Simulation summary

Q: What does DFT (r2SCAN) give for Ni₃Te₄Se₂ (space group C2/m, no. 12)?
A: The Ni–Se nearest-neighbor distance is 2.45 angstrom and the Ni–Te nearest-neighbor distance is 2.57 angstrom.

Task: estimate the r²SCAN+rVV10 result for CaZnSb2 (space group I4/mmm).
Answer: Zn–Sb nearest-neighbor distance 2.75 angstrom, nearest-neighbour Sb–Sb distance 3.04 angstrom and Ca–Sb nearest-neighbor distance 3.29 angstrom

Q: What does DFT (r2SCAN) give for Ta₅NiRu₆ (space group Immm, no. 71)?
A: The Ta–Ru nearest-neighbor distance is 2.59 angstrom and the Ni–Ru nearest-neighbor distance is 2.76 angstrom.

Q: What does DFT (r2SCAN) give for HfAuZn (space group P63/mmc)?
A: The Au–Zn nearest-neighbor distance is 2.61 angstrom and the nearest-neighbour Hf–Hf distance is 2.92 angstrom.